Simulation summary

| compound | system | functional | remark | Bader charge of Ru at the highest-energy point of the migration path [e] | total magnetic moment at the transition state of migration [μ_B] | d_NN(Ru) at the migration transition state [Å] | transition-state strain energy of the glass matrix for migration [eV] |
|---|---|---|---|---|---|---|---|
| an extra Ru atom in porous organosilicate glass (SiCOH) with two methyl groups to three Si | charge +1, mean over cells | r2SCAN meta-GGA | the glass is a bond-switching model; a saddle is unconfirmed | 0.79 | 3 | 2.17 | 0.56 |